Q: What does PBEsol + harmonic transition-state theory on rescaled r2SCAN geometries and vibrations give for Hᵢ migration in wolfram [Im3̄m, no. 229] (tunneling neglected) (remark: the same calculation in r2SCAN missed its lab check on activation energies)?
A: The log10 of the diffusivity in m²/s (100 °C) is -9.5, the log10 of the diffusivity in m²/s (400 °C) is -8.3, the log10 of the diffusivity in m²/s (800 °C) is -7.7, the activation energy of diffusion (Arrhenius slope at 400 °C) is 0.21 eV and the log10 of the diffusion prefactor D0 in m²/s (400 °C) is -6.7.

Task: estimate the r2SCAN + transition-state theory result for H at an interstitial site in low-density amorphous InGaZnO₄, ρ = 4.75 g cm⁻³ (number of atoms: 168, sample index: 1) (remark: a learned potential made the glass; the activation energy is too high, to judge by measurements).
Answer: activation energy of the defect's diffusivity (charge +1, 100 to 400 °C) 1.02 eV and log10 of the diffusivity's Arrhenius prefactor in cm²/s (charge +1, 100 to 400 °C) -2.1

Q: What does LC-ωPBE give for a Si dangling bond backed by three C near the nitrided SiO₂/4H-SiC interface on the polar faces (0.7 Å into the 4H-SiC from interface 1, the Si face, (0001), of 4H-SiC against nitrided SiO2, total charge 0, reaction: Si• + HF → Si-F + H) (remark: one path at one site in one model; the reactants have a lower arrangement; the products have a lower arrangement; not checked against measurements)?
A: The reaction energy (final less initial state) is -0.14 eV.

Task: estimate the HISS result for interstitial N in monoclinic HfO2 [P21/c] (net spin 0 μB at charge +3 and 1 μB at charge +2) (remark: this method missed its lab check).
Answer: transition level above valence band (+3/+2) 1.29 eV and transition level below conduction band (+3/+2) 5.29 eV

Task: estimate the B2GP-PLYP-D3(BJ)//ωB97X-D3(BJ) result for the gas-phase dissociative electron attachment e⁻ + MeNHNH2 → CH3NNH2 + H⁻ (parent molecule: methylhydrazine) (remark: not checked against measurements).
Answer: thermochemical threshold energy at 0 K 2.71 eV

Q: What does HSE give for substitutional Sn on the Mo site in freestanding 2H-MoS₂ monolayer (remark: not checked against measurements)?
A: The formation energy when neutral (from α-Sn and bcc Mo) is 5.69 eV.

Q: What does HSE06-D3(BJ)//r2SCAN+rVV10 give for the reaction O-H* + Ru(cymene)(chd) → O-Ru(chd)(cymene·H)* (Ru(cymene)(chd) = (1,3-cyclohexadiene)(p-cymene)ruthenium) at a full inhibitor layer of (dimethylamino)trimethylsilane (bound by SiMe3(NMe2) + H* → SiC3H9* + C2H7N; 2.8 per nm²), less one molecule per cell, on amorphous SiO₂ film surface with an areal OH density of 4.1/nm² (slab cell with a surface area of 1.45 nm²) (remark: not checked against measurements; one patch of a glass that a learned potential made; the slab has a lower form)?
A: The transition-state energy (relative to the separated reactants) is 1.77 eV, the activation barrier (from the adsorbed state) is 2.73 eV, the shift of the transition-state energy by the inhibitor (inhibited less uninhibited surface, each at its best site) is 1.42 eV and the reaction energy (from the separated reactants to the adsorbed products) is 0.58 eV.

Task: estimate the r²SCAN result for an O atom (bonded to 1 In and 3 Ga; 3.75 Å from the defect) at interstitial H (charge -1; as H on metal; nearest metals Zn at 1.7 Å, Zn at 2.1 Å, Ga at 2.5 Å, In at 3.2 Å and Zn at 3.4 Å) in amorphous indium gallium zinc oxide with an atomic ratio of In:Ga:Zn = 1:3:2 (remark: not checked against measurements; a learned potential made the glass; usually not the lowest form at this charge; without the cell's charged background, about 0.2 eV higher per unit of positive charge; with the core hole its sign may differ).
Answer: initial-state O 1s binding-energy shift (relative to its element's mean in the defect-free film) 0.22 eV and initial-state O 1s binding-energy shift (relative to the same atom without the defect) 0.08 eV

Q: What does harmonic transition-state theory on rev-vdW-DF2 give for the reaction CH2CHCH2O* → CH2CHCHO* + H* on Ru(0001) (remark: this method missed its lab check on barriers)?
A: The log10 of the forward rate constant in s⁻¹ (200 °C) is 9.6, the log10 of the forward rate constant in s⁻¹ (300 °C) is 10.2, the log10 of the forward rate constant in s⁻¹ (400 °C) is 10.7 and the log10 of the backward rate constant in s⁻¹ (300 °C, per site at unit coverages) is 4.8.

Task: estimate the LDA result for ZrO₂ (Pca2₁) doped with Ti at 6.25% of the cation sublattice ((001) film with εxx = εyy = +2% in the film plane, one Zr₃₀Ti₂O₆₄ SQS supercell, homogeneous reversal, former spacer layers carrying the polarization afterwards and former polar layers acting as spacers) (remark: not checked against measurements).
Answer: energy of the reversed state relative to the start, with the dopants left in place 0.0 meV per formula unit and spontaneous polarization (half the charge switched along c) 47.4 μC/cm²

Q: What does GGA-PBEsol give for Ni-substituting Al at the [001] symmetric tilt Σ5 (310) grain boundary in CsCl-type NiAl (antisite atoms at a planar density of 1 per 0.78 nm²) (remark: not checked against measurements)?
A: The segregation energy from a substitutional site in bulk NiAl (negative if bound) (most stable site) is -1.00 eV.

Q: What does HSE give for an O vacancy with added 2 Cl near the interface of amorphous SiO2 on amorphous InGaZnO4 (model 2) (1.2 Å into the amorphous InGaZnO4 from interface 1) (remark: one site in one model)?
A: The net spin moment (charge state 0) is 0.00 μB.

Task: estimate the optB88-vdW//rev-vdW-DF2 result for the reaction CH3CH* → CH2CH* + H* on Mo(321) (remark: not checked against measurements).
Answer: reaction energy (each species adsorbed separately) -0.76 eV

Task: estimate the optB88-vdW//rev-vdW-DF2 result for CoAl(110) slab with Al/Co termination and a NH₂ adsorbate layer (lateral cell area: 0.91 nm²) (remark: not checked against measurements; the surface itself rearranges; at best metastable in rev-vdW-DF2).
Answer: mean formation energy per adsorbate (14.3 per nm², against NH3(g) and H2(g)) -0.05 eV and mean formation energy per adsorbate (15.4 per nm², against NH3(g) and H2(g)) 0.18 eV

Q: What does transition-state theory with Eckart tunneling on PW6B95-D3(BJ)//ωB97X-D3(BJ) give for the gas-phase reaction HfI4 + SiF(OH)(OSiH3)2 → Hf(OSiF(OSiH3)2)I3 + HI (second reactant: a molecular model of a silanol beside a fluoride; surface modeled: silica) (remark: not checked against measurements; another of the model's groups binds in the highest saddle, which may lie too low)?
A: The log10 of the rate constant in cm³ molecule⁻¹ s⁻¹ (100 °C, high-pressure limit) is -16.1, the log10 of the rate constant in cm³ molecule⁻¹ s⁻¹ (200 °C, high-pressure limit) is -16.3, the log10 of the rate constant in cm³ molecule⁻¹ s⁻¹ (300 °C, high-pressure limit) is -16.3 and the log10 of the rate constant in cm³ molecule⁻¹ s⁻¹ (400 °C, high-pressure limit) is -16.4.

Task: estimate the HSE result for a nitrogen–silicon divacancy (V_{N}–V_{Si}) in beta-trisilicon tetranitride (on N bonded to 3 Si at 1.74 Å on average, magnetization 1 μB per cell at charge 0 and 0 μB per cell at charge -1, not the lowest-energy form at charge 0).
Answer: transition level above valence band (0/-1) 1.20 eV and transition level below conduction band (0/-1) 4.57 eV

Task: estimate the optB88-vdW//rev-vdW-DF2 result for an adlayer of CHC on Cu(111) (0.9 nm² cell).
Answer: mean formation energy per adsorbate (1.1 per nm², against CH4(g) and H2(g)) 3.90 eV, mean formation energy per adsorbate (4.4 per nm², against CH4(g) and H2(g)) 3.95 eV, mean formation energy per adsorbate (5.5 per nm², against CH4(g) and H2(g)) 3.94 eV, mean formation energy per adsorbate (6.7 per nm², against CH4(g) and H2(g)) 3.98 eV, mean formation energy per adsorbate (7.8 per nm², against CH4(g) and H2(g)) 4.00 eV and mean formation energy per adsorbate (8.9 per nm², against CH4(g) and H2(g)) 4.13 eV

Q: What does r2SCAN+rVV10 on rev-vdW-DF2 geometries give for single Ir atom on free-standing ML 1H-NbS₂ with one empty S column (remark: not checked against measurements; leaving the opening costs more; noisy, as this method makes the sheet falsely magnetic)?
A: The barrier to pass through the sheet from where it lands is 1.60 eV.

Task: estimate the GGA-PBEsol result for the band of the antisymmetric N-H stretch of NH2 bonded to Si (the higher in wavenumber of 2 such; one mode per cell) at the reacting site after the step N-H* + MoO2Cl2 → N-MoO2Cl* + HCl on Si(100)-(2×1) with 0.5 ML NH₂ and 0.5 ML H (one of each on every dimer, NH₂ all on one side of the row) (A_cell = 1.2 nm²) (remark: the product may have lower forms).
Answer: mean length of the stretching bonds 1.021 Å

Task: estimate the HSE06 ΔSCF on r2SCAN geometries result for a substitutional B impurity at the C site adjacent to O in an interstitial position (B_{C}–Oᵢ) in 4H-carborundum [P6₃mc, no. 186] (4H polytype, charge +1, on the C site with 4 Si at 1.89 Å, atom: Si with 1 O at 1.76 Å and 3 C at 1.83 to 1.87 Å, 1.8 Å from the defect) (remark: such values missed their lab check; the frozen core may make Si's shifts 10 to 20% too large).
Answer: core-level Si 2p binding-energy shift (relative to the same site in the perfect crystal) 1.44 eV and core-level Si 2p binding-energy shift (relative to the mean over Si's sites in the perfect crystal) 1.42 eV

Q: What does r2SCAN-D4//ωB97X-D3(BJ) give for the gas-phase ion-pair formation e⁻ + Al(vinyl)Cl → AlCl⁻ + C2H3⁺ + e⁻ (remark: not checked against measurements)?
A: The thermochemical threshold energy at 0 K is 10.35 eV.

Q: What does LDA give for polar orthorhombic (Pca21) Hf0.5Zr0.5O2 with Mg on 6.25% of the cation sites and compensating vacancies on 3.12% of the O sites (stress-free, one quasi-random Hf15Zr15Mg2O62 cell) (remark: not checked against measurements)?
A: The mean optical permittivity is 5.16.

Task: estimate the r²SCAN result for an In atom (neighbours O at 2.09, 2.12, 2.14, 2.17 and 2.20 Å; nearest metal In at 3.09 Å; 2.15 Å from the defect) at an O vacancy (charge +2; the missing O was bonded to 3 In; nearest metals In at 2.2 Å, In at 2.6 Å, In at 2.7 Å, In at 3.4 Å and In at 3.7 Å) in amorphous In2O3 (remark: not checked against measurements; a learned potential made the glass; includes a lasting rearrangement of the glass; without the cell's charged background, about 0.2 eV higher per unit of positive charge; with the core hole its sign may differ).
Answer: initial-state In 1s binding-energy shift (relative to its element's mean in the defect-free film) 0.77 eV and initial-state In 1s binding-energy shift (relative to the same atom without the defect) 0.41 eV

Task: estimate the HSE06 (partly with r2SCAN force constants) + T-matrix and Boltzmann transport result for a substitutional P impurity at the O site (P_{O}) in wurtzite zinc monoxide [P6₃mc, no. 186] (q = -1, n_def = 1 × 10²⁰ cm⁻³, no scattering by free carriers) (remark: the same calculation in r2SCAN missed its lab check on dopants that give free carriers; the change in the bonds probably reaches beyond the atoms calculated).
Answer: mean phonon-defect scattering rate from the mass change alone (1.5 THz) 0.039 ns⁻¹, mean phonon-defect scattering rate from the mass change alone (2 THz) 0.12 ns⁻¹, mean phonon-defect scattering rate from the mass change alone (3 THz) 1.0 ns⁻¹ and mean phonon-defect scattering rate from the mass change alone (4 THz) 0.85 ns⁻¹

Q: What does PW6B95-D3(BJ)//ωB97X-D3(BJ) give for the product complex of the gas-phase abstraction Cu(acac)2 + OH → Cu(CH3C(O)CHC(CH2)O)(acac) + H2O (triplet; acac: acetylacetonate) (remark: not checked against measurements)?
A: The enthalpy at 298 K relative to the separated reactants is -125.8 kJ/mol.

Q: What does r2SCAN+rVV10//rev-vdW-DF2 give for the surface step IrH(CO)₃* + H* → Ir(CO)₃* + H₂* on the (111) face of iridium (remark: the same calculation in rev-vdW-DF2 missed its lab check; a lower path, on which other bonds change too, may exist)?
A: The activation barrier from the separately adsorbed reactants is 1.14 eV.

Q: What does HSE06 ΔSCF on r2SCAN+rVV10 geometries give for a surface O atom (bonded to H and Al, and to Hf of the adsorbate; donating an H bond to Cl; 0.6 Å below the adsorbate-free surface's top heavy atom) beside intact adsorbed HfCp2Cl2 on am-Al₂O₃ with a surface OH concentration of 7.2 per nm² (surface concentration Γ = 0.90 nm⁻²) (remark: its lab check passed, but had no case like this; one small patch, and a learned potential made the glass; the surface is metastable, as it has a lower form)?
A: The core-level O 1s binding energy (from the vacuum level of the adsorbate-free surface, calibrated to one measured line) is 536.73 eV and the core-level O 1s binding-energy shift (relative to the substrate's own line) is 0.74 eV.

Q: What does scalar-relativistic r2SCAN give for the Cl + Fe system (two neutral atoms in free space) (unrestricted formalism, lowest electronic state obtained)?
A: The net number of unpaired spins (0.5 Å apart) is 1, the net number of unpaired spins (0.6 Å apart) is 1, the net number of unpaired spins (0.7 Å apart) is 1, the net number of unpaired spins (0.8 Å apart) is 1, the net number of unpaired spins (0.9 Å apart) is 1 and the net number of unpaired spins (1 Å apart) is 3.

Task: estimate the ωB97X-D3(BJ) result for gaseous ZrMeF⁺ (doublet, cation of: fluoro(methyl)zirconium).
Answer: Zr-C distance 2.129 Å, Zr-F distance 1.844 Å and C-Zr-F angle 107 degrees

Task: estimate the HSE result for NbPd₂ [Immm, no. 71] (r²SCAN geometry, a < b < c setting).
Answer: ballistic conductance per area (across the (111) plane) 0.974 ×10¹⁵ S/m²

Q: What does RPBE//r2SCAN+rVV10 give for the reaction AlBr3* → Al vacancy + AlBr3(g) at a top Al atom (originally bonded to 5 F) on fivefold-coordinated site on the α-AlF₃ (011̄2) surface (A = 1.92 nm² per surface cell) (remark: not checked against measurements; a state may be metastable)?
A: The desorption energy of the etch product is 0.97 eV.

Task: estimate the rev-vdW-DF2 result for the decomposition of adsorbed MoO₂ to adsorbed MoO and adsorbed O on silicon-terminated tetragonal MoSi₂(112) with 12.1 preadsorbed oxygen atoms per square nanometer (lateral cell area: 1.24 nm²) (remark: this method missed its lab check on clean surfaces' barriers; the surface itself rearranges; the layer rearranges into a higher form than its reference, and a lower one may exist; an adsorbed atom has sunk below the surface; the layer has a lower arrangement that the search missed; may include a further rebuilding of the surface; the products may have a lower form, or attract).
Answer: reverse activation barrier from the separately adsorbed products 0.85 eV